| Compound | Symmetry | Functional | Bulk elastic modulus [GPa] |
|---|---|---|---|
| cubic Ni₂ZnSb | Fm-3m | DFT-PBEsol | 150 |
| tetragonal Cs₂K₂OAt₂ | I4/mmm | DFT-HSE06 | 10 |
| hexagonal Y₄C₂SSe | P-6m2 | PET-OMAD-S (machine-learned potential) | 104 |
| cubic LiAgS | F-43m | HSEsol | 60 |
| V4Fe5CoAl2 | I4/mmm | DFT-PBEsol | 230 |
| tetragonal Zr₂RuHg | P4/mmm | PET-MAD-S 1.6 (machine-learned potential) | 118 |
| AgSr2LaSe4 | P2/m | HISS | 50 |
| tetragonal TaNbWZn | I4/mmm | N12 | 196 |